DFT results

r2SCAN+U gives TiFeZnLaO₆ (space group Pc, no. 7) an electron effective mass in a direction tilted 3 degrees from the perpendicular to the ab plane of 6.9 m0, an effective mass of electrons at an angle of 3° to the crystallographic a axis of 10 m0 and a me* along b of 30 m0.

DFT-r2SCAN predicts that BeSnN2 (space group I-42d) has an effective mass of conduction electrons within the a–b plane of 0.21 m0 and a me* along c of 0.26 m0.

DFT-r2SCAN predicts that Ru₂Ca₄O₉ (space group P2₁/c, no. 14) has a me* along b of 3.2 m0, an electron effective mass in a direction tilted 4 degrees from the perpendicular to the ab plane of 5.5 m0 and an effective mass of electrons at an angle of 4° to the crystallographic a axis of 31 m0.

DFT-r2SCAN predicts that ordered Ba₀.₅Sr₀.₅CuO₂ (space group Amm2, no. 38) has a me* along a of 0.91 m0.

DFT-r2SCAN predicts that Rb₂LiLaB₂O₆ (space group P2₁/c, no. 14) has an electron effective mass in a direction tilted 8 degrees from the perpendicular to the ab plane of 0.54 m0, a me* along b of 0.64 m0 and an effective mass of electrons at an angle of 8° to the crystallographic a axis of 0.67 m0.

DFT-r2SCAN gives NbO₂ (space group I4₁/a, no. 88) an effective mass of conduction electrons within the a–b plane of 0.65 m0 and a me* along c of 1.6 m0.

r2SCAN+rVV10 gives C₁₄H₂₀N₂O₂S (space group P2₁, no. 4) an effective mass of electrons at an angle of 2° to the crystallographic a axis of 6.1 m0 and a me* along b of 30 m0.

r2SCAN+rVV10 predicts that Ba3P2 (space group I-42d) has an effective mass of conduction electrons within the a–b plane of 1.9 m0 and a me* along c of 0.38 m0.

r2SCAN+U gives Co₃TlO₆ (space group C2/m, no. 12) a conduction-band effective mass at 2° from [101̄] of 0.58 m0, a conduction-band effective mass at 12° from [101] of 1.4 m0 and a me* along b of 2.2 m0.

r2SCAN+rVV10 predicts that CdRb₂Cl₄ (space group I4/mmm, no. 139) has an effective mass of conduction electrons within the a–b plane of 0.42 m0 and a me* along c of 0.91 m0.

DFT-r2SCAN predicts that IrCuCa₃O₆ (space group C2/c, no. 15) has an effective mass of electrons at an angle of 44° to the crystallographic c axis of 14 m0, a me* along b of 21 m0 and an electron eff. mass (44° off the (100) normal) of 36 m0.

DFT-r2SCAN gives MoInO₄F (space group C2/m, no. 12) a me* along b of 1.7 m0, a conduction-band effective mass at 6° from [101] of 5.5 m0 and a conduction-band effective mass at 11° from [101̄] of 7.0 m0.

DFT-r2SCAN gives TaIn₂BiO₈ (space group Cmmm, no. 65) a me* along c of 0.25 m0, a me* along a of 0.28 m0 and a me* along b of 0.59 m0.

r2SCAN+rVV10 gives PuSrLi₂Cl₈ (space group P2/m, no. 10) a [101̄]-direction electron mass of 3.1 m0.

r2SCAN+rVV10 predicts that C₂₄H₁₈N₁₀O₁₀ (space group P1̄, no. 2) has an effective mass of electrons at an angle of 2° to the crystallographic c axis of 2.5 m0, an electron effective mass perpendicular to the bc plane of 6.2 m0 and an electron effective mass at 11° from the normal to the ac plane of 13 m0.

r2SCAN+rVV10 gives C₁₁H₁₆ClN₃O₆S₂ (space group P1̄, no. 2) a me* along a of 16 m0 and an electron effective mass at 2° from the normal to the ac plane of 46 m0.

r2SCAN+rVV10 predicts that BiZnCa₂As (space group P2₁/m, no. 11) has a me* along b of 0.44 m0, an electron eff. mass (6° off the (100) normal) of 0.66 m0 and an effective mass of electrons at an angle of 6° to the crystallographic c axis of 1.3 m0.

DFT-r2SCAN gives PmP₃O₉ (space group Cc, no. 9) a me* along b of 0.58 m0 and an electron effective mass perpendicular to that direction of 0.57 m0.

r2SCAN+rVV10 predicts that NbNaRb₂Se₄ (space group Fddd, no. 70) has a me* along a of 0.92 m0, a me* along c of 2.0 m0 and a me* along b of 3.7 m0.

r2SCAN+rVV10 predicts that TcLiCsI₆ (space group P312, no. 149) has an effective mass of conduction electrons within the a–b plane of 3.5 m0.

r2SCAN+U predicts that CrY₂Na₃O₆ (space group C2/m, no. 12) has a conduction-band effective mass at 3° from [101] of 1.5 m0, a me* along b of 3.8 m0 and a conduction-band effective mass at 2° from [101̄] of 7.0 m0.

DFT-r2SCAN predicts that Bi₂BaO₆ (space group Fddd, no. 70) has a me* along c of 0.46 m0, a me* along a of 0.50 m0 and a me* along b of 0.51 m0.

r2SCAN+rVV10 predicts that ScLiTeSe (space group P3m1, no. 156) has an effective mass of conduction electrons within the a–b plane of 0.80 m0 and a me* along c of 4.6 m0.

DFT-r2SCAN gives UPa₂LiO₈ (space group F222, no. 22) a me* along b of 7.0 m0 and a me* along a of 8.7 m0.